orthorhombic BO (Pnnm, #58) | HSE06 | calculated minimum direct band gap: 4.75 eV
tetragonal CsAsTe (I-4, #82), (110) slab | r2SCAN+rVV10 | valence band maximum below the vacuum level: 3.85 eV
tetragonal intermetallic Fe3Ni (P4/mmm, #123), (100) slab | r²SCAN | surface energy: 2.37 J/m^2
triclinic intermetallic NbMoSn2 (P-1, #2) | r²SCAN | calculated bandgap: 0.00 eV